Computed values

Task: estimate the r2SCAN result for a substitutional Ca impurity at the Ga site in wurtzite gallium nitride (in the q = -1 charge state).
Answer: Ca displacement from the ideal lattice site 0.04 Å